Simulation summary

- zinc-blende GeSi [F-43m], interstitial O, ordered model, neutral: HSE06 (partly with r2SCAN force constants) + T-matrix and Boltzmann transport (remark: the same calculation in r2SCAN missed its lab check; from a small supercell, whose images affect the defect strongly; the real, disordered material conducts heat much less well; rough, as an atom is too loosely held to be harmonic) lattice thermal conductivity at 300 K (1e17 defects/cm³) 132 W/(m K), lattice thermal conductivity at 300 K (1e18 defects/cm³) 130 W/(m K), lattice thermal conductivity at 300 K (1e19 defects/cm³) 114 W/(m K), lattice thermal conductivity at 300 K (1e20 defects/cm³) 66.4 W/(m K), lattice thermal conductivity at 300 K (1e21 defects/cm³) 25.2 W/(m K)
- surface reaction CH3Cl* → CH3* + Cl* on the Al-terminated γ-TiAl(110) surface: harmonic transition-state theory on rev-vdW-DF2 (remark: this method missed its lab check on barriers; the program warned about an electronic state) log10 of the forward rate constant in s⁻¹ (200 °C) 4.5, log10 of the forward rate constant in s⁻¹ (300 °C) 5.9, log10 of the forward rate constant in s⁻¹ (400 °C) 6.8, log10 of the backward rate constant in s⁻¹ (300 °C, per site at unit coverages) -5.4, log10 of the reaction probability per collision from the gas (300 °C) -6.0
- RuO4 on hydroxylated monoclinic HfO2(-111) with 2.3 terminal and 2.3 bridging OH per nm², coverage 0.76 × 10¹⁴ cm⁻², molecular state: RPA+rSE@PBEsol//r2SCAN+rVV10 (remark: not checked against measurements) adsorption energy (negative if bound) -1.67 eV
- Si(100) (2×1) reconstructed surface with every dimer atom capped by one H, reaction AsH3 → AsH2* + H* (opening one of the surface's Si-Si bonds), lateral cell area: 1.18 nm²: r2SCAN+rVV10 length of the new As-Si bond in the product 2.40 Å, length of the new H-Si bond in the product 1.49 Å